Computed values

Task: estimate the r2SCAN result for rhombohedral Y3Rh7Pt2 intermetallic in R-3m.
Answer: average volume per atom 17.3 Å3/atom

Task: estimate the r2SCAN result for monoclinic BiCaGdO6Ra in C2/c.
Answer: average volume per atom 15.6 Å3/atom